DFT results

When polar o-phase (Pca21) HfO2 containing uncompensated O vacancies at a site concentration of 3.12% ((111)-oriented film under +2% in-plane biaxial strain, Hf32O62 cell, homogeneous switching through the tetragonal structure) is calculated with r2SCAN (remark: not checked against measurements; the tetragonal structure is distorted), the energy of the reversed state relative to the start, with the dopants left in place is 2.5 meV per formula unit and the spontaneous polarization (half the charge switched along c) is 47.6 μC/cm².